{"formula": "hydrogen interstitial (H_i) in amorphous Ga-Zn oxide with Ga:Zn = 1:1", "case": "162-atom sample no. 7, Fermi level at the conduction band minimum, against ½H2", "xc": "r²SCAN", "remark": "a learned potential made the glass; the activation energy is too high, to judge by measurements", "sum of the lowest formation energy and the long-range migration barrier, charge +1 [eV]": 0.54}
{"formula": "hydrogen interstitial (H_i) in amorphous In-W oxide with In:W = 5:1", "case": "165-atom sample no. 4, Fermi level at the conduction band minimum, against ½H2", "xc": "HISS", "remark": "a learned potential made the glass; the activation energy is too high, to judge by measurements on In-Ga-Zn oxides", "sum of the lowest formation energy and the long-range migration barrier, charge +1 [eV]": 0.75}
{"formula": "hydrogen interstitial (H_i) in amorphous In-Sn oxide with In:Sn = 5:1", "case": "155-atom sample no. 2, Fermi level at the conduction band minimum, against ½H2", "xc": "DD-PBE0", "remark": "a learned potential made the glass; the activation energy is too high, to judge by measurements on In-Ga-Zn oxides", "sum of the lowest formation energy and the long-range migration barrier, charge +1 [eV]": -0.14}
{"formula": "H_i in a-In-Ga-Zn-O (In:Ga:Zn = 3:1:1)", "case": "168-atom sample no. 3, Fermi level at the conduction band minimum, against ½H2", "xc": "DD-PBE0", "remark": "a learned potential made the glass; the activation energy is too high, to judge by measurements; corrected for the glass's own relaxation", "sum of the lowest formation energy and the long-range migration barrier, charge +1 [eV]": 0.33}